Computed values

Compound & Symmetry & Method & Remark & Mixing energy relative to Ti$_{2}$RuRhCo$_{2}$Al$_{2}$ and Ta$_{2}$RuRhCo$_{2}$Al$_{2}$ in the P$\bar{4}$m2 structure [meV atom⁻¹] \\
\hline
TaTi$_{3}$Ru$_{2}$Rh$_{2}$Co$_{4}$Al$_{4}$ & Fmm2 & r2SCAN meta-GGA & doubtful: it includes the strain energy of another functional's geometry & 38.34 \\